Simulation summary

## CF4 on the Si(100)-(2×1):Cl surface, one Cl on every dimer atom, adsorbed without dissociation, 0.85/nm²
ωB97M-V//r2SCAN+rVV10 results
remark: not checked against measurements
E_ads (negative for stable adsorption): -0.14 eV

## CH4 on clean monoclinic ZrO2(-111), adsorbed without dissociation, 0.75/nm²
RPBE-D3//r2SCAN+rVV10 results
E_ads (negative for stable adsorption): -0.22 eV

## NH3 adsorbed on Ru(0001) precovered with 1.3 chd per nm², 1.59 nm² cell, chd: 1,3-cyclohexadiene
optB88-vdW//rev-vdW-DF2 results
remark: the same calculation in rev-vdW-DF2 missed its lab check on clean surfaces; the search may have missed a lower arrangement of the layer
adsorption energy (negative values indicate binding): -0.98 eV

## NH3(ads) on a-Al2O3, OH site density 7.2 /nm², adsorbed without dissociation, 0.90/nm²
r2SCAN+rVV10 results
remark: not checked against measurements; one small patch, and a learned potential made the glass; the surface is metastable, as it has a lower form
E_ads (negative for stable adsorption): -1.23 eV

## HF adsorbed on amorphous Si3N4 with 4.3 NH2 and 4.3 NH per nm², adsorbed without dissociation, 0.86/nm²
RPA+rSE@PBEsol//r2SCAN+rVV10 results
remark: not checked against measurements; one small patch, and a learned potential made the glass; the surface is metastable, as it has a lower form
E_ads (negative for stable adsorption): -0.92 eV

## CH4 on the GaN(0001) surface with 3/4 ML NH2 and 1/4 ML NH3 on the top Ga atoms, adsorbed without dissociation, 0.95/nm²
ωB97M-V//r2SCAN+rVV10 results
remark: not checked against measurements; the slab has an unscreened polarization field
E_ads (negative for stable adsorption): -0.15 eV

## SiO surface species on a Mo5Si3(110) slab with silicon termination
RPBE//rev-vdW-DF2 results
remark: the same calculation in rev-vdW-DF2 missed its lab check
adsorption energy (negative values indicate binding): -1.66 eV
reaction energy to form it from the gases H2O, SiH4 and H2: -0.30 eV

## MoCl5 on Mo(110)
RPBE//rev-vdW-DF2 results
remark: the same calculation in rev-vdW-DF2 missed its lab check; some starts fell apart, so it may be short-lived
adsorption energy (negative values indicate binding): -4.09 eV
ΔEf (vs. Mo(s), HCl(g), H2(g)): -4.58 eV

## OH adsorbed on θ-TaN(0001), with a full layer of NH in the places of the next N, coverage 1.12 per nm², intact
RPBE results
remark: not checked against measurements; an idealized termination; at best metastable, as a reacted form is lower in r2SCAN+rVV10; a bond of the surface opens
E_ads (negative for stable adsorption): -1.91 eV

## cyclo-[CH(SiH3)CHCHCHCH] on Si-terminated CoSi2(111)
rev-vdW-DF2 results
remark: this method missed its lab check
adsorption energy (negative values indicate binding): -0.79 eV
reaction energy to form it from the gases SiH4, CH4 and H2: 5.20 eV

## HCl adsorbed on bare bixbyite Y2O3(111), coverage 0.52 per nm², intact
ωB97M-V//r2SCAN+rVV10 results
remark: not checked against measurements; at best metastable, as a reacted form is lower in r2SCAN+rVV10
E_ads (negative for stable adsorption): -0.44 eV

## atomic Cl on bare a-HfO2, at an adsorbate coverage of 0.84 per square nanometre
HSE06-D3//r2SCAN+rVV10 results
remark: not checked against measurements; one small patch, and a learned potential made the glass
E_ads (negative for stable adsorption): -1.71 eV
binding energy relative to ½ Cl2 (negative = more stable than ½ Cl2): -0.39 eV